First-principles data

With rev-vdW-DF2, we obtain for substitutional Mg at a site 3.9 Å below the Pd(100) surface a vertical position of Mg above the clean surface's outermost atoms of -3.87 Å, a Mg displacement from the ideal lattice site of 0.01 Å, a r(Mg–nearest Pd) of 2.75 Å, a partial charge on Mg from Bader analysis of 1.54 e and a maximum host-atom displacement of 0.04 Å. With RPBE//r2SCAN+rVV10, we obtain for the reaction GeH4(g) → GeH3* + H* (dissociative adsorption; GeH3 goes to the Ge atom and H to the Ga atom) at the two atoms of one dimer (bare Ge and bare Ga) on unpassivated, adsorbate-free Ge(001) surface, 2×1 (A = 2.56 nm² per surface cell) (remark: not checked against measurements) an E_ads before reaction (negative = bound) of 0.12 eV and an energy change on going from the separated reactants to the product of -0.48 eV. With DFT (PBEsol), we obtain for 5-atom Au nucleus on an Ag(111) substrate (lowest-energy geometry found, no chemical reaction with the support) (remark: the same calculation in r2SCAN+rVV10 missed its lab check; a larger cell may hold a lower, longer shape) a −E_form per atom of the adsorbed cluster, relative to isolated adatoms (positive = stable) of 0.29 eV, a reaction energy for cluster(N) → cluster(N−1) + isolated adatom, all adsorbed of 0.52 eV, a formation energy per metal atom (reference: bulk metal) of 0.46 eV, an E_b/n relative to isolated gas-phase atoms (positive = bound) of 3.27 eV and a splitting energy into 3-atom + 2-atom adsorbed clusters of 0.73 eV. Calculations on dissociative electron attachment to gas-phase WO2I2 yielding I⁻ and WO2I with PBE0-D3(BJ)//ωB97X-D3(BJ) (remark: not checked against measurements) yield a thermodynamic energy threshold E_thr at 0 K of 0.32 eV. Calculations on a single Mn atom on free-standing graphene with a one-ring six-atom hole (relaxed adsorption geometry) with r2SCAN+rVV10 (remark: this method missed its lab check) yield a distance of the atom from the monolayer mid-plane of 0.00 Å. With ωB97M-V/C-PCM//B3LYP-D4, we obtain for the wet-etch step in which HF in water breaks the Si-Ge bond of the SiGe cluster model SiH(GeH3)(OH)-GeH3 (1 M etchant, 3 more waters treated explicitly, associative channel) (remark: this method missed its lab check) a Gibbs energy change ΔG for forming the prereaction complex from the separated reactants at 25 °C of 26.4 kJ mol⁻¹, a first transition-state Gibbs energy referenced to infinitely separated reactants (silicon–fluorine bond formation and 2 hydrogen transfers, 25 °C) of 61.4 kJ mol⁻¹, a free energy of intermediate 1 (adduct) at 25 °C with respect to the separated reactants of 63.1 kJ mol⁻¹, a relative free energy of TS2 at 25 °C (Si-Ge cleavage, separated reactants taken as zero) of 79.8 kJ mol⁻¹, a relative free energy of the bond-cleaved second intermediate bearing a new group on its center (25 °C, sum of isolated reactants set to zero) of 60.1 kJ mol⁻¹ and a product-complex free energy at 25 °C, referenced to the free reactants of -77.9 kJ mol⁻¹. Calculations on a free-standing (001) film of 6 cation layers cut from monoclinic (P21/c) Hf0.5Zr0.5O2 (Hf and Zr in alternate planes, 2×1 cell, bare) with r2SCAN on r2SCAN+rVV10 geometries (remark: not checked against measurements) yield a surface formation energy (mean of both faces) of 1.7 J m⁻², an excess energy over the monoclinic bulk crystal (space group P21/c) of 461.4 meV per cation, a parent-crystal ΔE vs. bulk monoclinic (P21/c) of 0.3 meV per cation and a magnitude of the vacuum-level offset between the two faces of 0.48 eV. Calculations on the 12 Zn atoms in amorphous ternary oxide containing indium and zinc in a mole ratio of 5 to 1 (defect-free quenched configuration #1) with r2SCAN meta-GGA (remark: not checked against measurements; a learned potential made the glass) yield an initial-state contribution to the zinc 1s binding-energy shift, averaged over the 8 atoms bonded to 4 O and referenced to the average of all zinc atoms of 0.07 eV and an initial-state contribution to the zinc 1s binding-energy shift, averaged over the 4 atoms bonded to 5 O and referenced to the average of all zinc atoms of -0.13 eV. With r2SCAN+rVV10, we obtain for a 3-atom Ag cluster on bare α-Al2O3(0001) (lowest flat-lying form) (remark: the flat form isn't level) a closest Ag···Ag contact within the cluster of 2.65 Å, a shortest distance to a surface O atom of 2.29 Å, a Bader charge transfer from the cluster to the support (positive when the cluster loses electrons) of 0.03 e, a net Hirshfeld spin moment of the cluster of 0.6 Bohr magnetons and an adhesion energy relative to the free cluster frozen in its supported geometry (positive = bound) of 2.53 eV. Calculations on the splitting of surface-bound Mo(NH)Cl into surface-bound MoNCl and one hydrogen adatom on the (001) face of beta-Mo2N terminated by molybdenum and nitrogen with RPBE//rev-vdW-DF2 (remark: this method puts whole depositions too far uphill) yield a ΔE_rxn (species adsorbed separately) of 0.03 eV. With PBEsol + Landauer transport, we obtain for B at an interstitial site of the Σ9(221)[1-10] STGB in NiAl with the CsCl structure (1.35 solutes per nm² of boundary) (remark: the same calculation in r2SCAN missed its lab check on pure metals' clean boundaries; a lower structure may exist; may not be converged) an excess specific resistance relative to the clean boundary of 0.12 fΩ m², an ASR (area-specific resistance) of 1.18 fΩ m², an average electron reflection coefficient of 55.6 % and a Landauer–Büttiker conductance per unit area of 0.4719 ×10¹⁵ S/m². Calculations on a Ga atom (bonded to 5 O; 3.35 Å from the defect) at an O vacancy (charge +2; the missing O was bonded to 1 In and 2 Ga; nearest metals Ga at 1.7 Å, Ga at 2.1 Å, In at 2.8 Å, Zn at 3.0 Å and Ga at 3.4 Å) in a-InGaZnO (In:Ga:Zn = 1:4:1) with HSE06 on r2SCAN geometries (remark: such values missed their lab check; a learned potential made the glass) yield a quadrupole interaction constant C_Q of the ⁷¹Ga nucleus of -9.6 MHz. With RPBE-D3(0) on r2SCAN+rVV10 geometries, we obtain for a single S atom on a pristine freestanding hexagonal SiO2 bilayer (at the landing position) a total spin magnetic moment of 2 Bohr magnetons. Calculations on the reaction SiH2Cl2(g) → SiH2Cl* + Cl* (dissociative adsorption) at the two atoms of one dimer (bare Ge and bare Ge) on H-terminated Si0.75Ge0.25(001)-(2×1) apart from the reaction site, pseudomorphically strained to Si (−1.0%) (A = 2.36 nm² per surface cell) with rev-vdW-DF2//r2SCAN+rVV10 (remark: not checked against measurements; one random arrangement of the alloy) yield an E_ads before reaction (negative = bound) of -0.39 eV and an energy change on going from the separated reactants to the product of -1.38 eV. Calculations on Si in place of one Mo atom 5.2 Å below the Mo(111) surface with rev-vdW-DF2 yield a vertical position of Si above the clean surface's outermost atoms of -5.18 Å, a Si displacement from the ideal lattice site of 0.02 Å, a r(Si–nearest Mo) of 2.66 Å, a partial charge on Si from Bader analysis of -0.43 e and a maximum host-atom displacement of 0.06 Å. With r2SCAN-D4//ωB97X-D3(BJ), we obtain for the CBr2I⁻ + I dissociation channel of electron attachment to an isolated CBr2I2 molecule (remark: not checked against measurements) a thermodynamic energy threshold E_thr at 0 K of -0.92 eV. Calculations on O-site Te (TeO) in β-Ga2O3 (3-fold Ga-coordinated O site, mean distance 1.91 Å, total magnetic moment 1 μB for q = +3 and 0 μB for q = +2) with HISS (remark: one charge is never the lowest (negative U); such values missed their lab check) yield a photoluminescence linewidth at 0 K for recombination of a conduction-band electron with the defect in charge state +3 of 0.50 eV. With HSE06 on r2SCAN+rVV10 geometries, we obtain for Pca21-phase ZrO2 doped with 6.25% Y and 6.25% Ga (cation-site basis) and containing 3.12% compensating O vacancies (O-site basis) (stress-free, single Zr28Y2Ga2O62 special quasirandom structure, collective polarization reversal through the Pbcm intermediate with oxygen crossing the cation planes) a calculated bandgap energy (at the transition state) of 4.7 eV. With HSE06 hybrid DFT, we obtain for an As dangling bond (backed by one As, one Ga and one In) with added Cl near the interface of Al2O3 on As-terminated In0.5Ga0.5As(001) (0.9 Å into the In0.5Ga0.5As from its upper (001) interface with Al2O3, arsenic-terminated (interface 1)) (remark: one site in one model; the passivant doesn't stay bonded at the defect; the defect moves or rebonds away from this site) a total spin magnetisation in charge state -2 of 0.00 Bohr magnetons, a Cl–Al bond length, the shortest bond of the Cl atom, in charge state -2 of 2.298 Å and an intrinsic atomic orbital charge, Cl atom, q = -2 of -0.21 e. Calculations on the band of the symmetric N-H stretch of weakly hydrogen-bonded NH2 bonded to Si (the higher in wavenumber of 2 such; 3 modes per cell) at the reacting site before the step N-H* + HfCl4 → N-HfCl3* + HCl on α-cristobalite SiO2(101) surface with 4.9 NH2/nm² (in-plane cell area of 1.6 nm²) with rev-vdW-DF2 (remark: such values missed their lab check in r2SCAN+rVV10; one of several forms of this termination) yield a harmonic vibrational frequency (intensity-weighted average) of 3341 cm-1. With r2SCAN meta-GGA, we obtain for O in an interstitial position (O_i) in Ir [No. 225] (lowest-energy site, O coordinated by 4 Ir) a q_Bader(O) of -0.89 e and a volume of the O atom's Bader basin of 6.9 Å³. Calculations on an O atom (neighbours Ga at 1.82 Å (which has 3 O), Ga at 1.88 Å (5 O), Zn at 2.22 Å (5 O); 3.01 Å from the defect) at an O vacancy (charge +1; the missing O was bonded to 1 In and 2 Ga; nearest metals Ga at 1.8 Å, Ga at 1.9 Å, In at 2.7 Å, Zn at 3.4 Å and In at 3.5 Å) in a-InGaZnO (In:Ga:Zn = 1:3:2) with LAK on r2SCAN geometries (remark: not checked against measurements; a learned potential made the glass; this form is never the stable one in HSE06) yield a ¹⁷O Fermi contact term of -60.5 MHz, a principal ¹⁷O HFCC (smallest in magnitude) of -48.6 MHz, an intermediate-magnitude principal value of the ¹⁷O hyperfine tensor of -48.9 MHz and a principal value of A(¹⁷O) with the largest magnitude of -84.2 MHz. Calculations on the reaction [C4H10O3P]H* + MoO2Cl2 → [C4H10O3P]MoO2Cl* + HCl at a full inhibitor layer of butylphosphonic acid (bound by BuPO3H2 + OH* → PC4H10O3* + H2O; 4.5 per nm²) on hydroxylated monoclinic ZrO2(-111) with 4.5 bridging OH nm⁻² (A = 1.33 nm² per cell) with ωB97M-V//r2SCAN+rVV10 (remark: not checked against measurements; an unconfirmed saddle; the reference layer relaxed to a lower form) yield a ΔE‡ relative to the separated reactants of 0.22 eV and an E_TS − E_IS, with the adsorbed state as initial state (IS) of 0.78 eV. With PBEsol on r2SCAN+rVV10 geometries, we obtain for Sr-doped anatase TiO2 with 2 Sr substituting for Ti and 2 oxygen vacancies per 8 formula units (most stable configuration found, cell and ions fully relaxed, P-1 symmetry, ideal anatase axes (a ≤ b)) (remark: not checked against measurements; the anatase cell is probably only metastable; the anatase cell is partly reconstructed) an average Born effective charge of O along the a axis of -2.50 e, a mean Born effective charge Z*_bb of O of -2.23 e and a mean Born effective charge Z*_cc of O of -2.55 e. With DD-r2SCAN, we obtain for Si-site Co (CoSi) in 4H-SiC [No. 186] (Si_h site, net magnetic moment 4 μB when the charge is -1 and 3 μB when it is -2) (remark: the spin is unsure; such values missed their lab check) an E(q = -1, R_eq of q = -2) − E(q = -1, R_eq of q = -1) of 0.26 eV, a Huang-Rhys parameter for charge state -1, from the relaxed geometry of charge state -2 of 3.0, an effective mode energy in charge state -1, one-dimensional -1/-2 configuration coordinate of 77 meV, an E(q = -2, R_eq of q = -1) − E(q = -2, R_eq of q = -2) of 0.26 eV, a Huang-Rhys parameter for charge state -2, from the relaxed geometry of charge state -1 of 3.0 and an effective mode energy in charge state -2, one-dimensional -1/-2 configuration coordinate of 78 meV. With TASK on r2SCAN+rVV10 geometries, we obtain for a w-Al0.67Sc0.33N(0001) capacitor (Mo(110) electrodes, shorted, V = 0) (8 cation planes thick, ordered alloy with zigzag chains of the rarer cation, bcc Mo strained to fit the film, abrupt single-domain model, with 1 N added for each outermost cation at its top interface, polarized toward the top interface) (remark: the same calculation in HSE06 missed its lab check) an electron barrier height for polarization directed away from the interface of 1.46 eV, an electron barrier height for polarization directed toward the interface of 2.51 eV, a hole injection barrier at the electrode from which the polarization points away of 2.59 eV and a hole barrier height for polarization directed toward the interface of 1.55 eV. With RPBE//PBE0-D3(BJ), we obtain for the gas-phase reaction AlH2(EtCp) → AlH + cyclo[C(CH2CH3)CHCH2CHCH] (remark: the same calculation in ωB97M-V missed its lab check) a molar enthalpy of reaction at 298 K of 168.0 kJ mol⁻¹. With r2SCAN meta-GGA, we obtain for diffusion of Rh-site W via Rh vacancies in Rh (path: the lowest for long-range travel) (remark: a rival form or path lies close; the same calculation in PBEsol missed its lab check) a migration volume ΔV_m = ∂E_m/∂P of 2.1 Å³, a dE_m/dε for in-plane biaxial strain, (111) plane (ε > 0 in tension, min. over orientations) of -69 meV/%, a highest slope of migration energy vs. tensile biaxial strain in the (111) plane among hop orientations of -41 meV/%, a minimum strain derivative of the migration barrier over orientations, uniaxial stress along [100] (tensile strain positive) of -118 meV/% and a largest (most positive) strain coefficient of the migration energy among orientations, under uniaxial tension along [100] of 37 meV/%. Calculations on gaseous HfCpCl3 (10 Pa in a N2 background of 100 Pa) with unimolecular rate theory on CCSD(T)//PBE0-D3(BJ) (remark: the same calculation in ωB97M-V missed its lab check on main-group rates) yield a common logarithm of the upper bound to the total one-step unimolecular thermal decomposition rate in s⁻¹ at 100 °C of -40.4, a common logarithm of the upper bound to the total one-step unimolecular thermal decomposition rate in s⁻¹ at 200 °C of -27.5, a common logarithm of the upper bound to the total one-step unimolecular thermal decomposition rate in s⁻¹ at 300 °C of -19.1, a common logarithm of the upper bound to the total one-step unimolecular thermal decomposition rate in s⁻¹ at 400 °C of -13.3 and a lower-limit temperature for total one-step unimolecular decomposition at 0.01 s⁻¹ of 745 °C. Calculations on an F atom (bonded to Ti; accepting an H bond from N; one of 2 alike) of intact adsorbed TiF4 on β-Si3N4(0001) surface with 6.0 NH2 and 6.0 NH groups per nm² (0.67 nm⁻² coverage) with r2SCAN on r2SCAN+rVV10 geometries yield an initial-state Bader charge of F (no core hole) of -0.65 e, an atoms-in-molecules (AIM) charge on F with the core vacancy present and its charge counted of 0.03 e, a Bader electrons gained by the adsorbate upon core-hole creation (overestimates the charge transfer) of 0.24 and an initial-state F 1s CLS range over like atoms (max − min) of 0.22 eV. With scalar-relativistic MP2, we obtain for an isolated pair of neutral Ar and As atoms (lowest electronic state found, relative to the separate atoms) (remark: not checked against measurements) an energy relative to the separated atoms at R = 0.4 Å of 2141.7 eV, an energy relative to the separated atoms at R = 0.45 Å of 1581.6 eV, an energy relative to the separated atoms at R = 0.5 Å of 1158.0 eV, an energy relative to the separated atoms at R = 0.6 Å of 633.3 eV, an energy relative to the separated atoms at R = 0.7 Å of 378.3 eV and an energy relative to the separated atoms at R = 0.8 Å of 243.1 eV. With r2SCAN-D4//ωB97X-D3(BJ), we obtain for the gas-phase dissociation PMe2(NHMe) → PMe2 + NHMe (remark: not checked against measurements) a BDE(0 K) of 2.89 eV.